Simulation summary

Compound	System	Method	Result
third transition state in the aqueous cleavage of the Si-N bond of Si(OSiH3)(NH2)2-NHSiH3 (a cluster model of silicon oxynitride) by F⁻ with NH4⁺	3 further explicit waters, etchant at 1 mol/L, its parts already together, associative path; at this point: Si-N breaks	ωB97M-V/SMD//B3LYP-D4	Si–N(leaving group) Wiberg bond index 0.18; q_IAO(central Si) 1.85 e; IAO-derived partial atomic charge on the N being displaced -0.99 e
TS3 for Si–N cleavage in Si(NH₂)₂(OH)-NHSiH₃ (Si3N4 cluster model) by HF₂⁻ in water	2 further explicit waters, etchant at 1 mol/L, associative path; at this point: H transfer	ωB97M-V/SMD//B3LYP-D4	Si–N(leaving group) Wiberg bond index 0.48; q_IAO(central Si) 1.82 e; IAO-derived partial atomic charge on the N being displaced -1.04 e
the second transition state in the aqueous cleavage of the Si-N bond of Si(OH)3-NHSiH3 (a cluster model of silicon nitride) by acid hydrolysis with H3O⁺	6 further explicit waters, etchant at 1 mol/L, associative path; at this point: Si-N breaks and H transfer	ωB97M-V/SMD//B3LYP-D4	Si–N(leaving group) Wiberg bond index 0.18; q_IAO(central Si) 1.90 e; IAO-derived partial atomic charge on the N being displaced -0.98 e
transition state 3 for aqueous-phase rupture of the Si–N bond by H₃PO₄ in a Si(NH₂)₂(OH)-NHSiH₃ cluster representing silicon nitride	2 further explicit waters, etchant at 1 mol/L, associative path; at this point: 2 H transfers	ωB97M-V/SMD//B3LYP-D4	Si–N(leaving group) Wiberg bond index 0.59; q_IAO(central Si) 1.75 e; IAO-derived partial atomic charge on the N being displaced -1.10 e
the second transition state in the aqueous cleavage of the Si-N bond of Si(CH2SiH3)(OH)2-NHSiH3 (a cluster model of SiCN) by two HF	3 further explicit waters, etchant at 1 mol/L, its parts already together, associative path; at this point: Si-N breaks	ωB97M-V/SMD//B3LYP-D4	Si–N(leaving group) Wiberg bond index 0.19; q_IAO(central Si) 1.84 e; IAO-derived partial atomic charge on the N being displaced -0.98 e
third intermediate (INT3) in the aqueous HF cleavage of the Si-N bond of SiF₃-NHSiH₃, a silicon nitride cluster model	4 further explicit waters, etchant at 1 mol/L, associative path; at this point: adduct	ωB97M-V/SMD//B3LYP-D4	Si–N(leaving group) Wiberg bond index 0.43; q_IAO(central Si) 1.98 e; IAO-derived partial atomic charge on the N being displaced -0.94 e; WBI(Si–O, new bond) 0.43
the third transition state in the aqueous cleavage of the Si-N bond of SiF3-N(SiH3)2 (a cluster model of silicon nitride) by HF	4 further explicit waters, etchant at 1 mol/L, associative path; at this point: Si-O forms	ωB97M-V/SMD//B3LYP-D4	Si–N(leaving group) Wiberg bond index 0.47; q_IAO(central Si) 2.04 e; IAO-derived partial atomic charge on the N being displaced -1.11 e; Wiberg bond index of the forming Si–O bond 0.05
third transition state in the aqueous cleavage of the Si-N bond of Si(NHSiH3)2(OH)-NHSiH3 (a cluster model of silicon nitride) by HO2⁻ (keeping its O-O bond)	3 further explicit waters, etchant at 1 mol/L, associative path; at this point: Si-N breaks	ωB97M-V/SMD//B3LYP-D4	Si–N(leaving group) Wiberg bond index 0.15; q_IAO(central Si) 1.78 e; IAO-derived partial atomic charge on the N being displaced -0.99 e
intermediate in the aqueous cleavage of the Si-N bond of Si(NH2)2F-N(SiH3)2 (a cluster model of silicon nitride) by OH⁻ with N(CH3)4⁺	3 further explicit waters, etchant at 1 mol/L, its parts already together, associative path; at this point: adduct	ωB97M-V/SMD//B3LYP-D4	Si–N(leaving group) Wiberg bond index 0.66; q_IAO(central Si) 1.77 e; IAO-derived partial atomic charge on the N being displaced -1.32 e; WBI(Si–O, new bond) 0.53
fifth transition state in the aqueous cleavage of the Si-N bond of SiF3-N(SiH3)2 (a cluster model of silicon nitride) by water	2 further explicit waters, in pure water, associative path; at this point: Si-N breaks	ωB97M-V/SMD//B3LYP-D4	Si–N(leaving group) Wiberg bond index 0.25; q_IAO(central Si) 2.03 e; IAO-derived partial atomic charge on the N being displaced -1.13 e
the second transition state in the aqueous cleavage of the Si-N bond of Si(OH)3-NH2 (a cluster model of silicon nitride) by H3PO4	no further explicit waters, etchant at 1 mol/L, associative path; at this point: Si-N breaks	ωB97M-V/SMD//B3LYP-D4	Si–N(leaving group) Wiberg bond index 0.06; q_IAO(central Si) 1.95 e; IAO-derived partial atomic charge on the N being displaced -0.87 e
the fourth transition state in the aqueous cleavage of the Si-N bond of Si(NH2)3-NH2 (a cluster model of silicon nitride) by H3PO4	4 further explicit waters, etchant at 1 mol/L, associative path; at this point: Si-O forms	ωB97M-V/SMD//B3LYP-D4	Si–N(leaving group) Wiberg bond index 0.51; q_IAO(central Si) 1.75 e; IAO-derived partial atomic charge on the N being displaced -0.76 e; Wiberg bond index of the forming Si–O bond 0.15
first saddle point for aqueous F⁻ etching of the Si-N bond of Si(OH)₃-NHSi(NH₂)₃, modelling silicon nitride	3 further explicit waters, etchant at 1 mol/L, associative path; at this point: Si-F forms	ωB97M-V/SMD//B3LYP-D4	Si–N(leaving group) Wiberg bond index 0.75; q_IAO(central Si) 1.86 e; IAO-derived partial atomic charge on the N being displaced -1.20 e; Wiberg bond index of the forming Si–F bond 0.23
third transition state in the aqueous cleavage of the Si-N bond of Si(OSi(OH)3)(OH)2-NHSiH3 (a cluster model of nitride with silica on it) by HO2⁻ (keeping its O-O bond)	3 further explicit waters, etchant at 1 mol/L, associative path; at this point: Si-N breaks	ωB97M-V/SMD//B3LYP-D4	Si–N(leaving group) Wiberg bond index 0.12; q_IAO(central Si) 1.91 e; IAO-derived partial atomic charge on the N being displaced -1.00 e
first intermediate in the aqueous cleavage of the Si-N bond of SiF2-NH in the ring SiF2NH(SiH2NH)3 (a cluster model of silicon nitride) by HF	3 further explicit waters, etchant at 1 mol/L, associative path; at this point: adduct	ωB97M-V/SMD//B3LYP-D4	Si–N(leaving group) Wiberg bond index 0.74; q_IAO(central Si) 1.91 e; IAO-derived partial atomic charge on the N being displaced -1.19 e
second intermediate for Si-N bond breaking in silicon nitride wet etching (cluster model Si(NH₂)(OH)₂-NH₂, aqueous, H2O attack assisted by H₃PO₄)	3 further explicit waters, etchant at 1 mol/L, associative path; at this point: adduct	ωB97M-V/SMD//B3LYP-D4	Si–N(leaving group) Wiberg bond index 0.74; IAO-derived partial atomic charge on the N being displaced -1.01 e
the third transition state in the aqueous cleavage of the Si-N bond of Si(NH2)(OH)2-NHSiH3 (a cluster model of silicon nitride) by HF with H3PO4	3 further explicit waters, etchant at 1 mol/L, its parts already together, associative path; at this point: Si-F forms and H transfer	ωB97M-V/SMD//B3LYP-D4	Si–N(leaving group) Wiberg bond index 0.48; q_IAO(central Si) 1.82 e; IAO-derived partial atomic charge on the N being displaced -0.93 e; Wiberg bond index of the forming Si–F bond 0.13
third intermediate in the aqueous cleavage of the Si-N bond of Si(NH2)2(OH)-NHSiH3 (a cluster model of silicon nitride) by water	2 further explicit waters, in pure water, associative path; at this point: adduct	ωB97M-V/SMD//B3LYP-D4	Si–N(leaving group) Wiberg bond index 0.38; q_IAO(central Si) 1.75 e; IAO-derived partial atomic charge on the N being displaced -0.93 e
the second transition state in the aqueous cleavage of the Si-N bond of Si(NH2)(OH)2-N(SiH3)2 (a cluster model of silicon nitride) by H2PO4⁻	3 further explicit waters, etchant at 1 mol/L, associative path; at this point: H transfer	ωB97M-V/SMD//B3LYP-D4	Si–N(leaving group) Wiberg bond index 0.50; q_IAO(central Si) 1.82 e; IAO-derived partial atomic charge on the N being displaced -1.22 e
second transition state of water-phase Si-N scission in the silicon nitride model Si(NH₂)₃-NH₂ by F⁻	2 further explicit waters, etchant at 1 mol/L, associative path; at this point: H transfer	ωB97M-V/SMD//B3LYP-D4	Si–N(leaving group) Wiberg bond index 0.52; q_IAO(central Si) 1.74 e; IAO-derived partial atomic charge on the N being displaced -0.91 e
the first intermediate in the aqueous cleavage of the Si-N bond of SiF3-NHSiH3 (a cluster model of silicon nitride) by F⁻	2 further explicit waters, etchant at 1 mol/L, associative path; at this point: adduct	ωB97M-V/SMD//B3LYP-D4	Si–N(leaving group) Wiberg bond index 0.78; q_IAO(central Si) 2.00 e; IAO-derived partial atomic charge on the N being displaced -1.20 e
the second intermediate in the aqueous cleavage of the Si-N bond of SiF3-NHSiH3 (a cluster model of silicon nitride) by H3PO4	4 further explicit waters, etchant at 1 mol/L, associative path; at this point: adduct	ωB97M-V/SMD//B3LYP-D4	Si–N(leaving group) Wiberg bond index 0.48; q_IAO(central Si) 2.01 e; IAO-derived partial atomic charge on the N being displaced -0.96 e; WBI(Si–O, new bond) 0.65
the second transition state in the aqueous cleavage of the Si-N bond of Si(CH3)(OH)2-NHSiH3 (a cluster model of SiCN) by HF with HCl	3 further explicit waters, etchant at 1 mol/L, its parts already together, associative path; at this point: Si-N breaks	ωB97M-V/SMD//B3LYP-D4	Si–N(leaving group) Wiberg bond index 0.19; q_IAO(central Si) 1.84 e; IAO-derived partial atomic charge on the N being displaced -0.99 e
SiF₃-N(CH₃)SiH₃ dissolved in water	before any attack on the bond shown by the dash	ωB97M-V/SMD//B3LYP-D4	Si–N(leaving group) Wiberg bond index 0.84; q_IAO(central Si) 2.08 e; IAO-derived partial atomic charge on the N being displaced -1.05 e; energy of the highest occupied molecular orbital -10.039 eV; E_LUMO (possibly a diffuse state) 0.793 eV